Calculated properties

compound  case  method  remark  result
C transport along the Σ7 symmetric tilt grain boundary of fcc Au (boundary plane (321), tilt axis [1̄11])  -  RPBE  the same calculation in r2SCAN missed its lab check  activation energy for migration of interstitial C along [1̄11] 0.62 eV; activation energy for migration of interstitial C along [14̄5] 0.62 eV
C interface diffusion at the Rh(111) ∥ TaN(0001) CSL interface (WC-type TaN, Ta termination)  16:13 supercell match, relative rotation 13.9°, with the strain (1.5% and 1.5%) applied to TaN  RPBE  the same calculation in r2SCAN missed its lab check; an idealized interface  activation energy for migration of interstitial C along [1̄01] 1.93 eV; activation energy for migration of interstitial C along [12̄1] 1.93 eV